Computed values

With r2SCAN+rVV10, we obtain for a C atom (bonded to H, 2 C and Hf; one of 5 alike) of intact adsorbed HfCp(NMe2)3 on dried a-SiO<sub>2</sub> slab with a free OH coverage of 1.4 nm⁻² and strained Si exposed at the surface (coverage 0.69 per nm²) (remark: one small patch, and a learned potential made the glass; the surface is metastable, as it has a lower form; partly dissociated, with a bond stretched by over 18%) a bonded C–H distance of 1.08 Å, a lower end of the C–C bond-length range of 1.41 Å, a length of the longest carbon–carbon bond of 1.42 Å, a bonded C–Hf distance of 2.57 Å and a z − z(top heavy atom of the adsorbate-free surface) of 2.8 Å.